First-principles data

| Compound | Symmetry | Functional | Theoretical density [g cm⁻³] | Average nearest-neighbor distance [Å] | Lattice constant a [Å] | b-axis lattice constant [Å] | Unit cell dimension c [Å] | Conventional unit cell angle β [deg] |
|---|---|---|---|---|---|---|---|---|
| AlInS₃ | #9 | HSE06 | 3.205 | 2.266 | 6.622 | 11.86 | 6.475 | 104.1 |